## Ag3IrF7 in Cm
r2SCAN meta-GGA results
elastic constant (C46): -4.9 GPa

## KCrSnSe4 in Pm, #6
r²SCAN+rVV10 results
electron density of states mass: 0.77 m_e
effective density of conduction states at 300 K: 1.7e+19 per cm³
distance to the next conduction band of its spin: 1.11 eV
hole mass: 0.94 m_e
hole density of states mass: 2.8 m_e
effective density of valence states at 300 K: 1.2e+20 per cm³